* a-InGaZnO4 at a low density of 4.75 g/cm³, O atom (bonded to 1 Ga and 2 Zn; 3.27 Å from the defect) at interstitial H (charge +1; as a hydroxyl; nearest metals Zn at 2.5 Å, In at 2.6 Å, Ga at 2.6 Å, Zn at 2.6 Å and Zn at 2.8 Å): r²SCAN (remark: such values missed their lab check; a learned potential made the glass; includes a lasting rearrangement of the glass) ¹⁷O NMR quadrupolar coupling parameter C_Q 4.96 MHz, asymmetry parameter of the nuclear quadrupole interaction 0.45
* amorphous In-Zn oxide (In:Zn = 1:1), O atom (bonded to 2 In and 2 Zn; 1.68 Å from the defect) at interstitial H (charge +1; as a hydroxyl; nearest metals In at 2.6 Å, Zn at 2.6 Å, In at 2.7 Å, In at 2.9 Å and In at 3.0 Å): LAK on r2SCAN geometries (remark: such values missed their lab check; a learned potential made the glass; includes a lasting rearrangement of the glass) ¹⁷O NMR quadrupolar coupling parameter C_Q -2.80 MHz